DFT-PBE run on Sn3NbS8, ultrathin sheet, in-plane strain: +1%, biaxial finished: density of states within about 0.2 eV of the Fermi level = 0.365 states/eV per atom, energy relative to the unstrained cell = 1.850 meV/atom, mean in-plane stress, positive in tension = 0.802 N/m